Calculated properties

Rb$_{2}$LiNiF$_{6}$ (Fm$\bar{3}$m, no. 225) by PBEsol => net magnetization 0.10 μB/atom
double perovskite Ba$_{2}$LuRuO$_{6}$, initial space group: Fm-3m by rSCAN => net magnetization 0.30 μB/atom
V$_{2}$Nb$_{2}$O$_{7}$ (C2/m, no. 12) by HSE06 => net magnetization 0.55 μB/atom
YCoGe (P6$_{3}$/mmc, no. 194), constrained to the UCoGe lattice by PBEsol+SOC => net magnetization 0.00 μB/atom
Co2Ag2Cu3 (R3m) by TM => net magnetization 0.50 μB/atom
ScMn$_{2}$Ga$_{5}$ (I4/mmm, no. 139), ferromagnetic (100) sheets with alternating magnetization by PBEsol => net magnetization 0.00 μB/atom
Ir$_{2}$CoAl$_{4}$ (P4/mmm, no. 123), constrained to the Cu$_{2}$CoAl$_{4}$ lattice by MS1 => net magnetization 0.07 μB/atom
Mn2Co3Sn (Cmmm) by PBEsol => net magnetization 1.50 μB/atom
ZrRuCoGe (F$\bar{4}$3m, no. 216) by PBEsol => net magnetization 0.25 μB/atom
MnAl (P4/mmm, no. 123), parallel spin alignment by PBEsol+SOC => net magnetization 1.13 μB/atom
Ni$_{3}$Cd (I4/mmm, no. 139), ferromagnetic configuration by WC => net magnetization 0.21 μB/atom
CrCo2Ge (P4/mmm), +1.6% biaxial strain in the (110) plane by PBEsol+SOC => net magnetization 1.00 μB/atom